First-principles data

[rev-vdW-DF2] Ni(Me-amd) adsorbed on Ni(111), Me-amd: N,N'-dimethylacetamidinate: net Bader charge on the adsorbate = -0.16 e, work function change on adsorption (one adsorbate per 0.85 nm²) = -1.75 eV, highest harmonic wavenumber of the adsorbate = 3084 cm-1
[r2SCAN+rVV10] SiHMe3 adsorbed on hydroxylated α-Al2O3(0001), with 15.3 bridging OH per nm², undissociated, 0.73 molecules/nm²: net Bader charge on the adsorbate = 0.01 e, vacuum level shift on adsorption = -0.11 eV